First-principles data

| compound | space group | case | method | remark | substitution energy E_sub [eV] |
|---|---|---|---|---|---|
| δ-Ni2Al3 | No. 164 | Pt_Ni defect, substituted fraction x = 1/12 | rSCAN | doubtful: it includes the strain energy of another functional's geometry | -0.91 |